{"compound": "clean Cu(111)", "system": "reaction 2 PC6H6O3* → PC6H6O2* + PC6H5O3* + HO* at a full inhibitor layer of phenylphosphonic acid (bound by PhPO3H2 → PC6H6O3* + ½ H2; 4.7 per nm²), surface cell area 1.48 nm²", "method": "rev-vdW-DF2//r2SCAN+rVV10", "remark": "r2SCAN+rVV10 missed its lab check on layers' densities and losses", "E_a [eV]": 2.53}